Calculated properties

Y2Zr2O7 in C2/m by DFT-HSE06 => theoretical band gap 6.0 eV
Y4P3Sb in Cmmm by DFT-HSE06 => theoretical band gap 0.0 eV
NaClF2(10-10) slab in R-3m, 6.5 Å thick film by DFT-HSE06 => theoretical band gap 3.7 eV
HgZn2Se3(010) slab in Cc, 6.2 Å thick film by DFT (LDA) => theoretical band gap 1.7 eV